Computed values

CsAlTe<sub>2</sub> in I4/mcm; DFT (r2SCAN); density: 4.530 g/cm³; mean NN distance: 2.891 Å; lattice parameter along the a axis: 9.223 Å; c lattice constant: 7.155 Å; mean distance between the cesium site and the 10 closest atoms: 3.864 Å
Y<sub>2</sub>PdGa in P4/mmm; DFT (r2SCAN); density: 6.634 g/cm³; mean NN distance: 3.049 Å; lattice parameter along the a axis: 3.536 Å; c lattice constant: 7.085 Å; mean distance between the palladium site and the 8 closest atoms: 3.034 Å
HfPtS4 in P-3m1; r2SCAN+D3(BJ); density: 6.756 g/cm³; mean NN distance: 2.462 Å; lattice parameter along the a axis: 3.580 Å; c lattice constant: 11.11 Å; mean distance between the platinum site and the 6 closest atoms: 2.395 Å
Cu2TlAlS4 in I-4; DFT (r2SCAN); density: 4.994 g/cm³; mean NN distance: 2.322 Å; lattice parameter along the a axis: 5.451 Å; c lattice constant: 10.89 Å; mean separation ⟨d⟩ between sulfur and its 4 closest neighbors: 2.366 Å